ferroelectric orthorhombic ZrO$_2$, B$_{\mathrm{Zr}}$ defect by DD-RSH-CAM (remark: this charge state isn't settled) -> distance between B and its nearest neighbor O in the +3 charge state 1.34 angstrom, magnitude of the B displacement from its lattice site for defect charge +3 1.24 angstrom